| formula | case | method | remark | result |
|---|---|---|---|---|
| wurtzite CoO(0001) with 5.7 bridging OH per nm² (a model of native cobalt oxide) | reaction C6H11O* + H* → C6H12O at a full inhibitor layer of 3-hexyne (bound by hexyne + H* → C6H11*; 2.8 per nm²), slab cell with a surface area of 1.40 nm² | transition-state theory on r2SCAN+rVV10 | this method missed its lab check on layers' densities and losses; the saddle may be that of another motion | log10 of the net rate per site in s⁻¹, ignoring competing reactions (150 °C) -9.7; log10 of the net rate per site in s⁻¹, ignoring competing reactions (250 °C) -4.3; log10 of the net rate per site in s⁻¹, ignoring competing reactions (350 °C) -0.9; log10 of the net rate per site in s⁻¹, ignoring competing reactions (450 °C) 1.3 |
| Ge(100)-(2×1) with H-Ge-Ge-H surface dimers (one H per dimer atom) | reaction Ru(tmm)(CO)3 → Ru(tmm)(CO)2* + CO (Ru(tmm)(CO)3 = tricarbonyl(trimethylenemethane)ruthenium), surface cell area 1.28 nm², p = 10 Pa | transition-state theory on rev-vdW-DF2//r2SCAN+rVV10 | this method missed its lab check on sticking probabilities; with estimated vibrations | log10 of the net rate per site in s⁻¹, ignoring competing reactions (150 °C) -14.3; log10 of the net rate per site in s⁻¹, ignoring competing reactions (250 °C) -11.4; log10 of the net rate per site in s⁻¹, ignoring competing reactions (350 °C) -9.4; log10 of the net rate per site in s⁻¹, ignoring competing reactions (450 °C) -8.0 |
| bare (100) face of TiN | reaction [C6H6N]* + RuCpEt(CO)2 → [C6H6N]Ru(C5H5)Et(CO)* + CO (RuCpEt(CO)2 = dicarbonyl(cyclopentadienyl)(ethyl)ruthenium) at a full inhibitor layer of aniline (bound by aniline → C6H6N* + ½ H2; 4.5 per nm²), less one molecule per cell,, surface cell area 1.78 nm², p = 10 Pa | transition-state theory on optB88-vdW//r2SCAN+rVV10 | not checked against measurements; from a constrained structure, not a true saddle; with estimated vibrations | log10 of the rate constant of the reaction from the adsorbed state in s⁻¹ (250 °C) -19.7 |
| clean (0001) facet of Ru | reaction Ru(acac)3 → Ru(acac)2* + acac* (Ru(acac)3 = tris(acetylacetonato)ruthenium), slab cell with a surface area of 1.57 nm² | optB88-vdW//r2SCAN+rVV10 | r2SCAN+rVV10 missed its lab check on barriers; a higher saddle may lie on the way; crowded by its periodic images; the adsorbed molecule has a nearly broken bond | activation barrier (from the adsorbed state) 1.01 eV |
| amorphous WO3 with 4.1 OH·nm⁻² representing the native oxide on tungsten, following the surface reaction O-H* + MoOF4 → O-MoOF3* + HF | H2 adsorbed, slab cell with a surface area of 1.46 nm² | optB88-vdW//r2SCAN+rVV10 | not checked against measurements; one patch of a glass that a learned potential made; the precursor's own reaction is doubtful | molecular adsorption energy (negative if bound) -0.18 eV |
| amorphous HfO2 with 6.7 OH per nm² | reaction O-H* + HfCpCl3 → O-HfCl3* + CpH (HfCpCl3 = trichloro(cyclopentadienyl)hafnium) at a full inhibitor layer of butanethiol (bound by BuSH + OH* → C4H9S* + H2O; 3.3 per nm²), less one molecule per cell,, 1.19 nm² cell | r2SCAN+rVV10 | not checked against measurements; one patch of a glass that a learned potential made | transition-state energy (relative to the separated reactants) 0.07 eV; activation barrier (from the adsorbed state) 1.56 eV; shift of the transition-state energy by the inhibitor (inhibited less uninhibited surface, each at its best site) 1.30 eV; reaction energy (from the separated reactants to the adsorbed products) -0.45 eV; reaction energy (from the separated reactants to the separated products) -0.68 eV |
| amorphous SiO2 film surface with an areal OH density of 4.1/nm² | reaction Mo(MeCp)(CO)2(NO) → Mo(MeCp)(CO)(NO)* + CO (Mo(MeCp)(CO)2(NO) = dicarbonyl(methylcyclopentadienyl)(nitrosyl)molybdenum) at a full inhibitor layer of bis(dimethylamino)dimethylsilane (bound by SiMe2(NMe2)2 + H* → SiC4H12N* + C2H7N; 2.1 per nm²), less one molecule per cell,, slab cell with a surface area of 1.45 nm² | r2SCAN+rVV10 | not checked against measurements; one patch of a glass that a learned potential made; the reference layer relaxed to a lower form; the slab has a lower form | transition-state energy (relative to the separated reactants) 1.32 eV; activation barrier (from the adsorbed state) 2.09 eV; shift of the transition-state energy by the inhibitor (inhibited less uninhibited surface, each at its best site) 0.52 eV; reaction energy (from the separated reactants to the adsorbed products) 1.29 eV; reaction energy (from the separated reactants to the separated products) 1.30 eV |
| clean (110) facet of Mo | reaction Ru(tmm)(CO)3 → Ru(tmm)(CO)2* + CO* (Ru(tmm)(CO)3 = tricarbonyl(trimethylenemethane)ruthenium) at a full inhibitor layer of acetylacetone (enol) (bound by Hacac → C5H7O2* + ½ H2; 3.3 per nm²), less one molecule per cell,, surface cell area 1.54 nm², p = 10 Pa | transition-state theory on rev-vdW-DF2//r2SCAN+rVV10 | not checked against measurements; from a constrained structure, not a true saddle; the product can fall back, so it assumes a further step that takes 1 s; the top may be a constrained point on the way into the layer; the top may be too high; with estimated vibrations | log10 of the net rate per site in s⁻¹, ignoring competing reactions (150 °C) -5.3; log10 of the net rate per site in s⁻¹, ignoring competing reactions (250 °C) -5.2; log10 of the net rate per site in s⁻¹, ignoring competing reactions (350 °C) -6.6 |
| bare W(110) | reaction Hf(NMe2)4 → C8H23HfN4* + H* (by C-H scission; Hf(NMe2)4 = tetrakis(dimethylamido)hafnium) at a full inhibitor layer of 1-octanethiol (bound by OctSH → C8H17S* + ½ H2; 6.1 per nm²), less one molecule per cell,, 1.48 nm² cell, gas at 10 Pa | transition-state theory on optB88-vdW//r2SCAN+rVV10 | not checked against measurements; from a constrained structure, not a true saddle; the final products' energy is unknown; the inhibitors move aside, over an unknown barrier; with estimated vibrations | log10 of the net rate per site in s⁻¹, ignoring competing reactions (150 °C) -60.3; log10 of the net rate per site in s⁻¹, ignoring competing reactions (250 °C) -50.1; log10 of the net rate per site in s⁻¹, ignoring competing reactions (350 °C) -43.1 |
| Si(110), with one H on each top Si atom | reaction Si-H* + Ge2H6 → Si-GeH2(GeH3)* + H2, 1.25 nm² cell, gas at 10 Pa | transition-state theory on r2SCAN+rVV10 | this method missed its lab check on sticking probabilities; a lower path may exist; with estimated vibrations | log10 of the prefactor of the reaction from the adsorbed state in s⁻¹ (250 °C) 12.6; log10 of the rate constant of the reaction from the adsorbed state in s⁻¹ (250 °C) -11.3 |
| amorphous Si3N4 surface with 4.3 NH2 nm⁻² and 4.3 NH nm⁻² | reaction N-H* + Hf(NMe2)4 → N-Hf(NMe2)3* + HNMe2 (Hf(NMe2)4 = tetrakis(dimethylamido)hafnium) at a full inhibitor layer of pinacolborane (bound by HBpin + H* → BC6H12O2* + H2; 1.7 per nm²), less one molecule per cell,, surface cell area 1.16 nm², p = 10 Pa | transition-state theory on rev-vdW-DF2//r2SCAN+rVV10 | not checked against measurements; its edge-sharing tetrahedra may be unusually reactive; one patch of a glass that a learned potential made; the slab has a lower form; with estimated vibrations | log10 of the reverse rate constant in s⁻¹ (250 °C) 11.2; log10 of the reaction probability per collision (250 °C) -4.6 |
| clean (111) facet of Pt | reaction MoO2Cl2 → MoO2Cl* + Cl* at a full inhibitor layer of acetic acid (bound by AcOH → C2H3O2* + ½ H2; 7.2 per nm²), less one molecule per cell,, slab cell with a surface area of 1.67 nm² | rev-vdW-DF2//r2SCAN+rVV10 | not checked against measurements; includes a rearrangement of the surface; the inhibitors move aside, over an unknown barrier | reaction energy (from the separated reactants to the adsorbed products) -0.59 eV |
| bare Cu(111) | reaction [C4H3S]* + Ru(tmm)(CO)3 → [C4H3S]Ru(tmm)(CO)2* + CO (Ru(tmm)(CO)3 = tricarbonyl(trimethylenemethane)ruthenium) at a full inhibitor layer of thiophene (bound by thiophene → C4H3S* + ½ H2; 4.7 per nm²), less one molecule per cell,, 1.48 nm² cell | optB88-vdW//r2SCAN+rVV10 | not checked against measurements; an unconfirmed saddle | transition-state energy (relative to the separated reactants) 1.18 eV; activation barrier (from the adsorbed state) 2.06 eV |
| wurtzite CoO(0001) with 5.7 bridging OH per nm² (a model of cobalt's native oxide) versus amorphous SiO2 with 4.1 OH per nm² | initial uptake of (cyclopentadienyl)tris(dimethylamido)hafnium with no inhibitor, partial pressure of the precursor: 10 Pa | transition-state theory on r2SCAN+rVV10 (no better than guessing on published processes) | this method missed its lab check on sticking probabilities; first steps on ideal surfaces, not a film's selectivity; one patch of a glass that a learned potential made; the slab has a lower form; this approach missed its lab check on selectivity; uptake on oxidised Co may be too high | log10 of the uptake rate on oxidised Co over that on SiO2 (150 °C) 0.0; log10 of the uptake rate on oxidised Co over that on SiO2 (250 °C) 0.0; log10 of the uptake rate on oxidised Co over that on SiO2 (350 °C) 0.0 |
| bare Co(0001) | reaction CoCp(CO)2 → Co(CO)2* + C5H5* (CoCp(CO)2 = dicarbonyl(cyclopentadienyl)cobalt), 0.84 nm² cell, gas at 10 Pa | transition-state theory on r2SCAN+rVV10 | this method missed its lab check on sticking probabilities; a higher saddle may lie on the way; a lower path may exist; a structure isn't fully relaxed; an unconfirmed saddle; other bonds change too; the product can fall back, so it assumes a further step that takes 1 s; with estimated vibrations | log10 of the net rate per site in s⁻¹, ignoring competing reactions (150 °C) 3.3; log10 of the net rate per site in s⁻¹, ignoring competing reactions (250 °C) 2.8; log10 of the net rate per site in s⁻¹, ignoring competing reactions (350 °C) 2.5; log10 of the net rate per site in s⁻¹, ignoring competing reactions (450 °C) 2.2 |
| pristine Cu(100) against a methylated amorphous SiO2 model of SiOCH bearing 2.8 Si-CH3 and 1.4 OH groups per nm² | initial uptake of bis(ethylcyclopentadienyl)ruthenium with no inhibitor, partial pressure of the precursor: 10 Pa | transition-state theory on rev-vdW-DF2//r2SCAN+rVV10 (no better than guessing on published processes) | this method missed its lab check on sticking probabilities; first steps on ideal surfaces, not a film's selectivity; one patch of a glass that a learned potential made; the slab may have a lower form; this approach missed its lab check on selectivity; uptake on Cu(100) may be too high; uptake on SiOCH may be too high | log10 of the uptake rate on Cu(100) over that on SiOCH (250 °C) 11.5; log10 of the uptake rate on Cu(100) over that on SiOCH (350 °C) 9.0 |
| amorphous TiO2 with 4.1 OH per nm², carrying the product of O-H* + Ru(chd)(CO)3 → O-Ru(CO)3(chd·H)* | reaction Ru(CO)3(chd·H)* + H2 → RuH(CO)3(chd·H)* + H* (with that H on an atom that held the fragment), surface cell area 1.46 nm², p = 10 Pa | transition-state theory on rev-vdW-DF2//r2SCAN+rVV10 | not checked against measurements; one patch of a glass that a learned potential made; the saddle may be that of another motion; with estimated vibrations | log10 of the rate constant of the reaction from the adsorbed state in s⁻¹ (250 °C) 0.4 |
| bare TaN(100), cubic phase, distorted | pentakis(dimethylamido)tantalum adsorbed on a full inhibitor layer of aniline (bound by aniline → C6H6N* + ½ H2; 3.9 per nm²), less one molecule per cell,, slab cell with a surface area of 1.54 nm² | r2SCAN+rVV10 | the ideal slab's distortion is peculiar to this cell | shortest distance from the molecule's H to an inhibitor's H 2.04 Å; height of the precursor's Ta above the undisturbed layer's top heavy atom 1.9 Å; net Bader charge of the adsorbed molecule -0.03 e |
| amorphous RuO2 film on Ru(0001) bearing 3.8 OH/nm² (model of the native oxide on Ru) | reaction AlMe3 → C3H8Al* + H* (by C-H scission; AlMe3 = trimethylaluminium), slab cell with a surface area of 1.57 nm² | rev-vdW-DF2//r2SCAN+rVV10 | r2SCAN+rVV10 missed its lab check on barriers; a structure isn't fully relaxed; its electronic state is in doubt; one patch of a glass that a learned potential made; other bonds change too; the reference surface relaxed to a lower form | transition-state energy (relative to the separated reactants) -0.89 eV; largest barrier from a minimum on the path itself 1.68 eV |
| bare C54-TiSi2(001) | reaction HfCp(OMe)3 → Hf(C5H5)(OMe)2* + OMe* (HfCp(OMe)3 = (cyclopentadienyl)trimethoxohafnium), 1.57 nm² cell, gas at 10 Pa | transition-state theory on rev-vdW-DF2//r2SCAN+rVV10 | this method missed its lab check on sticking probabilities; other bonds change too; the product can fall back, so it assumes a further step that takes 1 s; the slab has a lower form | log10 of the net rate per site in s⁻¹, ignoring competing reactions (150 °C) 0.9; log10 of the net rate per site in s⁻¹, ignoring competing reactions (250 °C) 0.9; log10 of the net rate per site in s⁻¹, ignoring competing reactions (350 °C) 0.8; log10 of the net rate per site in s⁻¹, ignoring competing reactions (450 °C) 0.8 |
| amorphous MoO3 with 4.1 OH per nm² (a model of molybdenum's native oxide) | reaction O-H* + Ru(EtCp)(dmpd) → O-Ru(EtCp)* + Hdmpd (Ru(EtCp)(dmpd) = (2,4-dimethylpentadienyl)(ethylcyclopentadienyl)ruthenium), 1.46 nm² cell, gas at 10 Pa | transition-state theory on HSE06-D3(BJ)//r2SCAN+rVV10 | r2SCAN+rVV10 missed its lab check on sticking probabilities; an electron probably moves on adsorption; an upper limit; from a constrained structure, not a true saddle; its electronic state is in doubt; one patch of a glass that a learned potential made; the adsorbed molecule is an ion; with estimated vibrations | Arrhenius activation energy of the reaction from the adsorbed state (250 °C) 1.89 eV; log10 of the rate constant of the reaction from the adsorbed state in s⁻¹ (250 °C) -6.3 |
| H-terminated Si0.5Ge0.5(100)-(2×1) (one H per dimer atom) | reaction Ge-H* + MoO2Cl2 → Ge-MoO2Cl* + HCl, slab cell with a surface area of 1.22 nm² | rev-vdW-DF2//r2SCAN+rVV10 | not checked against measurements; one random arrangement of the alloy | reaction energy (from the separated reactants to the adsorbed products) 0.12 eV; reaction energy (from the separated reactants to the separated products) 0.40 eV; desorption energy of the gaseous product 0.29 eV |